{"compound": "amorphous indium gallium oxide with an atomic In:Ga ratio of 1:1", "system": "In atom (bonded to 5 O; 2.45 Å from the defect) at an O vacancy holding one H (charge +1; as H on metal; the missing O was bonded to 3 In; nearest metals In at 2.0 Å, In at 2.1 Å, In at 2.5 Å, Ga at 3.2 Å and In at 3.5 Å)", "method": "LAK on r2SCAN geometries", "remark": "such values missed their lab check, which had only other elements; a learned potential made the glass", "¹¹⁵In NMR quadrupolar coupling parameter C_Q [MHz]": -300}
{"compound": "rutile TiO2 supercell (8 formula units) containing 1 oxygen vacancy and 2 Y substituting for Ti", "system": "(101) epilayer commensurately strained on SnO2, most stable atomic arrangement identified, sp. gr. P1", "method": "GGA-PBEsol", "remark": "not checked against measurements", "strain energy relative to the unstrained cell [meV per formula unit]": 4.1, "mean in-plane stress (positive for tension) [GPa]": 2.0, "in-plane strain ε∥ applied via the basal lattice parameter (> 0 for tension) [%]": 0.45, "in-plane epitaxial strain applied through c (positive for tension) [%]": 2.93}
{"compound": "decomposition of surface-bound CH3CH2OH to surface-bound CH3CH2O and H on Rh(111) with 6.0 coadsorbed Cl atoms per nm²", "system": "in-plane cell area 1.01 nm²", "method": "rev-vdW-DF2", "remark": "this method missed its lab check on clean surfaces' barriers; any barrier to entering the layer is left out", "energy of the activated complex relative to the reactant in the gas phase [eV]": 0.23}
{"compound": "the aqueous cleavage of the Si-O bond of Si(OH)F2-OSiH3 (a cluster model of SiO2) by two HF", "system": "3 further explicit waters, etchant at 1 mol/L, its parts already together, associative path", "method": "ωB97M-V/SMD//B3LYP-D4", "remark": "this method missed its lab check", "ΔG_IM4 relative to the sum of the isolated reactants (adduct, T = 25 °C) [kJ/mol]": 2.2, "free energy of intermediate 5 (adduct) at 25 °C with respect to the separated reactants [kJ/mol]": -18.1, "Gibbs energy of the sixth transition state relative to the separated reactants (Si-O breaks and H transfer, 25 °C) [kJ/mol]": 16.3, "G(product complex) − G(separated reactants) at 25 °C [kJ/mol]": -14.7}
{"compound": "(2×1)-reconstructed Si(100) surface with each dimer atom capped by a single H", "system": "etch step (*Si)2(*SiH)SiCl + H2O(g) → (*Si)2SiCl(OH) + *SiH2 (H2O breaking the Si-Si dimer bond), simulation cell of 1.18 nm²", "method": "RPBE//r2SCAN+rVV10", "remark": "not checked against measurements", "energy change on adsorption of the intact reactant (negative if bound) [eV]": 0.07, "E(product) − E(separated reactants) [eV]": -0.13}
{"compound": "amorphous HfO2 with 6.7 OH per nm²", "system": "Cl atom (bonded to Ti, and to Hf of the surface) of intact adsorbed TiCl4, coverage 0.84 per nm²", "method": "r2SCAN ΔSCF on r2SCAN+rVV10 geometries", "remark": "its lab check passed, but had no case like this; one small patch, and a learned potential made the glass; a bond of the surface opens", "Cl 2p3/2 BE (vs. E_vac of the adsorbate-free surface, one-point calibration to experiment) [eV]": 203.17}
{"compound": "Al replacing Zn at the 180° (10-10) DW in wurtzite-phase ZnO", "system": "IDB* (zigzag) domain wall, total defect charge q = +1, one per 201 Å² of wall area", "method": "r2SCAN+rVV10", "distance from Al to its nearest bonded neighbour at the lowest-energy domain-wall site [angstrom]": 1.78, "AIM charge of Al (Bader partitioning) at its optimal site at the domain wall [e]": 2.56, "min. Al bond length (preferred domain) [angstrom]": 1.79, "Bader charge of Al in its preferred domain [e]": 2.56}
{"compound": "breakdown of Al(CH3)F2 already adsorbed on Al/Ni-terminated NiAl(110) into AlF2* and CH3*", "method": "RPBE//rev-vdW-DF2", "ETS − EIS, with the adsorbed reactant as initial state [eV]": 0.91, "energy of the activated complex relative to the reactant in the gas phase [eV]": -0.08}